First-principles data

1. pristine Mo(110), surface Mo atom (bonded to 10 Mo, and to F of the adsorbate; level with the adsorbate-free surface's top heavy atom; one of 5 alike) beside the adsorbed product of the step WF6 → WF5* + F*, surface coverage 0.89 nm⁻²: RPBE ΔSCF on r2SCAN+rVV10 geometries (remark: its lab check passed, but had no case like this; the product may have lower forms) core-level Mo 3d5/2 binding energy (from the Fermi level, calibrated to one measured line) 227.76 eV, core-level Mo 3d5/2 binding-energy shift (relative to the substrate's own line) -0.13 eV